[r2SCAN meta-GGA] PrCu2Si2 (I4/mmm), (102) surface: work function = 3.42 eV
[r2SCAN meta-GGA] CdCu2Zr(110) slab (Fm-3m): work function = 4.08 eV